Formula & Space group & System & Functional & Result \\
\hline
ZnLaGe & P-6m2 & - & LDA & atomic volume 21.9 Å³/atom \\
Cs2Ga2BrCl5 & P1 & - & PBEsol & cell length a 6.182 angstrom; b-axis length 7.223 angstrom; length of lattice vector c 8.359 angstrom; ρ 3.192 g/cc; average nearest-neighbour interatomic distance 2.514 angstrom; shortest Cs nearest-neighbour distance 3.515 angstrom \\
AlZn2Y4Cd & R-3m & - & LDA & DOS near EF (about ±0.2 eV) 0.923 states/eV per atom \\
AlGaZnSeTe3 & P1 & - & r2SCAN+SOC & harmonic mean of the directional hole effective masses 0.290 m₀ \\
SnZr3H & Pm-3m & - & r2SCAN+SOC & atomic volume 18.0 Å³/atom \\
ZrGa2ZnN4 & I-4 & - & PBEsol & static εr 12.5 \\
In2ZnHfN4 & Pm & - & HISS & calculated direct band gap 2.375 eV; harmonic mean of the directional hole effective masses 0.556 m₀ \\
Al2Zn3S5Se & R3 & under biaxial strain of -1% in the (0001) plane & MACE-MPA-0 (machine-learned potential) & atomic volume 21.6 Å³/atom \\